First-principles data

ordered Ba<sub>1.5</sub>Sr<sub>0.5</sub>HfSe<sub>4</sub> in C2 by MACE-MPA-0 (machine-learned potential) => θ<sub>D</sub> from the mean sound velocity 145.8 K
Sr<sub>3</sub>GeO<sub>4</sub> in Amm2 by RPA@r²SCAN => enthalpy of formation -2.62 eV per atom
Sr<sub>2</sub>AlBiO<sub>6</sub> in I4/m by r²SCANh => calculated minimum direct band gap 2.237 eV
defect chalcopyrite MnGa<sub>2</sub>S<sub>4</sub>, +1.5% biaxial strain in the (001) plane by SevenNet-0 (machine-learned potential) => minimum optical phonon frequency ω<sub>min</sub> at the Γ point (imaginary modes negative) 92.82 1/cm